Computed values

When Pd substituting for Ta in D022 TaAl3 (I4/mmm) (1 in 9) is calculated with r2SCAN, the cell parameter a is 3.847 angstrom, the lattice parameter c is 8.445 angstrom, the average nearest-neighbor distance at the 12-coordinate dopant site is 2.804 angstrom and the relative variation of the volume per atom is -0.089 %.
When a Ga substitutional on Si (Ga$_\text{Si}$) in ScSi (Pnma, No. 62) (1/16 substitution) is calculated with AM05, the density of states within about 0.4 eV of the Fermi energy is 0.537 states/eV per atom.
When Np4As3P (Im-3m) is calculated with AM05 (remark: doubtful: it includes the strain energy of another functional's geometry), the formation energy per atom is -0.34 eV atom⁻¹.
When the (010) surface of In2Al3P4Sb (Cm) (8.2 Å film) is calculated with mBEEF, the ionization energy is 5.79 eV.